First-principles data

1. MgScRh in P6̄2m, hexagonal: MACE-MPA-0 (machine-learned potential) (remark: without LO-TO splitting) maximum zone-center phonon frequency (no LO-TO splitting) 324 cm⁻¹
2. SnPb₂SiO₈ in Cmmm, orthorhombic: PET-OMAD-S (machine-learned potential) Voigt–Reuss–Hill shear modulus 68.87 GPa, Young's modulus E in the Hill approximation 182.2 GPa, Poisson's ratio from the Hill-averaged bulk and shear moduli 0.322, polycrystalline longitudinal elastic wave velocity vl 5.740 km s⁻¹, vt (polycrystal) 2.938 km s⁻¹, Debye characteristic temperature from elastic data 428.6 K